Calculated properties

* YAgO2 (P6_3/mmc), (0001) biaxial strain, ε = +2.4%: optB88-vdW calculated smallest direct gap 2.661 eV